Calculated properties

[r2SCAN+U] NiFe2V3(PO4)6 [P1]: field gradient Vzz (Ni) = 1.20 ×10²¹ V/m², field gradient's asymmetry (Ni) = 0.49, quadrupole coupling size (Ni) = 4.70 MHz, highest NQR line (Ni) = 2.44 MHz
[DFT-r2SCAN] Lu6SeO12 [R-3]: field gradient Vzz (Lu) = -33.1 ×10²¹ V/m², field gradient's asymmetry (Lu) = 0.29, quadrupole coupling size (Lu) = 2794 MHz, highest NQR line (Lu) = 594 MHz, field gradient Vzz (Se) = -0.054 ×10²¹ V/m², field gradient's asymmetry (Se) = 0.00
[r2SCAN+rVV10] Y5RhTe4 [I4/mmm]: field gradient Vzz (Rh) = 30.9 ×10²¹ V/m², field gradient's asymmetry (Rh) = 0.00
[DFT-r2SCAN] PuFe2GeC [Cmcm]: field gradient Vzz (Fe) = -4.34 ×10²¹ V/m², field gradient's asymmetry (Fe) = 0.64, field gradient Vzz (Ge) = -4.24 ×10²¹ V/m², field gradient's asymmetry (Ge) = 0.79, quadrupole coupling size (Ge) = 20.1 MHz, highest NQR line (Ge) = 3.18 MHz
[DFT-r2SCAN] RbSeO2F [P21/m]: field gradient Vzz (Rb) = -2.08 ×10²¹ V/m², field gradient's asymmetry (Rb) = 0.23, quadrupole coupling size (Rb) = 6.70 MHz, highest NQR line (Rb) = 3.38 MHz, field gradient Vzz (Se) = -39.7 ×10²¹ V/m², field gradient's asymmetry (Se) = 0.86
[DFT-r2SCAN] Ag4AlSn [P4/mmm]: field gradient Vzz (Al) = 0.09 ×10²¹ V/m², field gradient's asymmetry (Al) = 0.00, quadrupole coupling size (Al) = 0.325 MHz, highest NQR line (Al) = 0.097 MHz, field gradient Vzz (Sn) = -3.14 ×10²¹ V/m², field gradient's asymmetry (Sn) = 0.00
[DFT-r2SCAN] Sr2FeN2 [C2/m]: field gradient Vzz (Fe) = 10.1 ×10²¹ V/m², field gradient's asymmetry (Fe) = 0.99
[DFT-r2SCAN] Zr2FeIn [P4/mmm]: field gradient Vzz (Zr) = 2.09 ×10²¹ V/m², field gradient's asymmetry (Zr) = 0.00, quadrupole coupling size (Zr) = 8.88 MHz, highest NQR line (Zr) = 2.67 MHz, field gradient Vzz (Fe) = 2.03 ×10²¹ V/m², field gradient's asymmetry (Fe) = 0.00
[r2SCAN+U] Am2ZrTiO6 [I4/m]: field gradient Vzz (Zr) = -0.03 ×10²¹ V/m², field gradient Vzz (Ti) = -0.10 ×10²¹ V/m², field gradient's asymmetry (Ti) = 0.00, quadrupole coupling size (Ti) = 0.625 MHz, highest NQR line (Ti) = 0.134 MHz
[r2SCAN+rVV10] WMo2Te4Se2 [P3m1]: field gradient Vzz (W) = -16.3 ×10²¹ V/m², field gradient's asymmetry (W) = 0.00
[DFT-r2SCAN] Sr2Pd4InSn [P-3m1]: field gradient Vzz (Sr) = -7.39 ×10²¹ V/m², field gradient's asymmetry (Sr) = 0.00, quadrupole coupling size (Sr) = 54.5 MHz, highest NQR line (Sr) = 9.08 MHz, field gradient Vzz (In) = 18.4 ×10²¹ V/m², field gradient's asymmetry (In) = 0.00
[DFT-r2SCAN] FeRhIr2 [I4/mmm]: field gradient Vzz (Fe) = -2.66 ×10²¹ V/m², field gradient's asymmetry (Fe) = 0.00, field gradient Vzz (Rh) = -2.67 ×10²¹ V/m², field gradient's asymmetry (Rh) = 0.00
[r2SCAN+U+rVV10] CsFe2Br8 [C2/m]: field gradient Vzz (Cs) = 4.30 ×10²¹ V/m², field gradient's asymmetry (Cs) = 0.29, quadrupole coupling size (Cs) = 0.356 MHz, highest NQR line (Cs) = 0.076 MHz, field gradient Vzz (Fe) = 4.63 ×10²¹ V/m², field gradient's asymmetry (Fe) = 0.31
[r2SCAN+rVV10] Y6Te5Se [C2/m]: field gradient Vzz (Se) = 0.96 ×10²¹ V/m², field gradient's asymmetry (Se) = 0.27
[DFT-r2SCAN] ScHf2Sb [Cmcm]: field gradient Vzz (Sc) = -3.36 ×10²¹ V/m², field gradient's asymmetry (Sc) = 0.04, quadrupole coupling size (Sc) = 17.9 MHz, highest NQR line (Sc) = 3.83 MHz, field gradient Vzz (Sb) = -0.65 ×10²¹ V/m², field gradient's asymmetry (Sb) = 0.00
[DFT-r2SCAN] Ba2Pd6AlB [R-3m]: field gradient Vzz (B) = -0.01 ×10²¹ V/m²